DFT results

compound; space group; system; functional; result
ordered Hf0.5Zr0.5C; R-3m, rhombohedral; -3.6% isotropic strain within the (0001) plane; SevenNet-0 (machine-learned potential); average volume per atom 12.3 Å3/atom
Ta2WN3; P-6, hexagonal; -; PET-OMAD-S (machine-learned potential); "C44 193.9 GPa; Voigt-Reuss-Hill Poisson ratio ν_VRH 0.281; polycrystalline longitudinal elastic wave velocity vl 6.044 km s⁻¹; speed of sound (shear waves, polycrystal) 3.337 km s⁻¹; Debye temperature (elastic) 497.3 K"